Computed values

crystal  symmetry  functional  result
InCa4Ge3  Pmm2  r2SCAN meta-GGA  interband ε2 (3 eV) 14; interband ε2 (5 eV) 6.1
Ir3RhLa6  P21/m  r2SCAN meta-GGA  electrons per atom (filled shells, Ir 5d) 8.0; band centre from the Fermi level (filled shells, Ir 5d) -2.67 eV
PuCuSrS3  Cmcm  r2SCAN meta-GGA  electron density of states mass 5.3 m_e; effective density of conduction states at 300 K 3.1e+20 per cm³; distance to the next conduction band of its spin 0.04 eV; distance to the conduction bottom of the other spin 0.62 eV; hole mass 1.0 m_e; hole density of states mass 1.0 m_e
Sr3PdIn3  C2/m  r2SCAN meta-GGA  mean Bader charge (Sr) 1.32 e; mean Bader charge (Pd) -1.23 e; mean Bader charge (In) -0.91 e
MoCdLi2F8  C2/m  r2SCAN+U  hole mass (along b) 6.2 m_e; hole mass (along a) 12 m_e
CaIrZnAl  Cmc21  r2SCAN meta-GGA  field gradient Vzz (Ca) -4.02 ×10²¹ V/m²; field gradient's asymmetry (Ca) 0.87; quadrupole coupling size (Ca) 3.96 MHz; highest NQR line (Ca) 0.779 MHz; field gradient Vzz (Zn) 5.83 ×10²¹ V/m²; field gradient's asymmetry (Zn) 0.55
Zn3Au2Sc2  C2/m  r2SCAN meta-GGA  bulk modulus 108 GPa
NpTeCl  Pmmn  r2SCAN+rVV10  hole mass (along b) 0.35 m_e; hole mass (along a) 11 m_e
Zr3Cu3O  Fd-3m  r2SCAN meta-GGA  absorption of a small sphere in water (400 to 700 nm) 19 μm²/μm³; absorption of a small sphere in water (700 to 1350 nm) 5.2 μm²/μm³
C4H14N3O12S2Tb  P-1  r2SCAN+rVV10  mean Bader basin volume (N) 5.8 Å³; mean Bader basin volume (H) 5.4 Å³; mean Bader basin volume (Tb) 13.1 Å³; mean Bader basin volume (C) 10.8 Å³; mean Bader basin volume (O) 15.6 Å³; mean Bader basin volume (S) 15.6 Å³
CdHg2Cs3F9  P-3m1  r2SCAN meta-GGA  bulk over shear modulus 2.91; longitudinal sound speed 3.76 km/s; transverse sound speed 1.83 km/s; mean sound speed 2.05 km/s; Debye temperature 230 K; minimum lattice thermal conductivity 0.58 W/(m K)
AlB2-type ScB2  -  r2SCAN meta-GGA  states at the Fermi level 0.28 per eV per atom
Mg6LaCa5  Immm  r2SCAN meta-GGA  states at the Fermi level per eV per atom of its element (Ca 3d) 0.74; states at the Fermi level per eV per atom of its element (La 5d) 1.96; states at the Fermi level per eV per atom of its element (La 4f) 0.12
V2Mg3O8  R-3m  r2SCAN meta-GGA  gap slope with pressure 1.0 meV/GPa; computed gap slope with log volume -0.12 eV; computed least direct gap slope with log volume -0.08 eV; hydrostatic bulk modulus 125 GPa
K2Co3(SO4)3(OH)2·2H2O  Cmc21  HSE06 hybrid DFT  sizes of the largest moments within atomic spheres (Co) 2.65 μB
Cr2Mo2V3  C2/m  r2SCAN meta-GGA  log moment slope with log volume 6.04; hydrostatic bulk modulus 172 GPa